Q: What does SevenNet-l3i5 (machine-learned potential) give for rhombohedral indium scandium oxide InScO$_{3}$ (space group R32)?
A: The elastic constant C44 is 65.44 GPa, the Poisson's ratio (Hill average) is 0.326, the longitudinal speed of sound in a polycrystal is 6.753 km/s, the transverse speed of sound in a polycrystal is 3.433 km/s and the elastic Debye temperature is 492.0 K.

Task: estimate the vdW-DF-cx result for Cu2ZnTiS4 (space group I-42m).
Answer: mean electron effective mass 1.12 electron masses

Task: estimate the GGA-PBE result for monoclinic HfZrCN (space group P2$_{1}$/m).
Answer: density of states within about 0.2 eV of the Fermi level 0.252 states/eV per atom

Task: estimate the GGA-PBE result for tetragonal barium tin niobium oxide BaSnNb$_{2}$O$_{6}$ (space group P4/mmm) (-3% biaxial strain in the (001) plane).
Answer: density of states within about 0.2 eV of the Fermi level 0.302 states/eV per atom

Q: What does MACE-MPA-0 (machine-learned potential) give for trigonal gallium scandium nitride GaScN$_{2}$ (space group P3m1)?
A: The formation energy is -1.1 eV per atom.

Task: estimate the MACE-MPA-0 (machine-learned potential) result for tetragonal AlPO$_{4}$ (aluminum phosphate) (space group I$\bar{4}$).
Answer: elastic constant C44 17.51 GPa, Poisson's ratio (Hill average) 0.116, longitudinal speed of sound in a polycrystal 5.131 km/s, transverse speed of sound in a polycrystal 3.381 km/s and elastic Debye temperature 433.9 K
In experiments on AlPO4 (α-quartz type, P3121), the Poisson's ratio is 0.09 (298 K, Hill average from single-crystal constants, ultrasonic pulse), the longitudinal speed of sound is 5.29 km/s (298 K, Hill average from single-crystal constants, ultrasonic pulse), the transverse speed of sound is 3.55 km/s (298 K, Hill average from single-crystal constants, ultrasonic pulse) and the Debye temperature is 492.5 K (298 K, from elastic constants, ultrasonic pulse).

Q: What does HSE give for AlBN2 (space group P3m1)?
A: The calculated band gap is 4.9 eV.

Q: What does RPBE+D3 give for SnSiC2 (space group P3m1) (-2.25% biaxial strain in the (0001) plane)?
A: The energy relative to the unstrained cell is 17.87 meV/atom and the mean in-plane stress, positive in tension is -9.793 GPa.